According to HSE06@PBE, SiGe(11-20) surface [R-3m, #166] (film thickness: 5.9 Å, termination: H) has an ionization potential of 5.1 eV.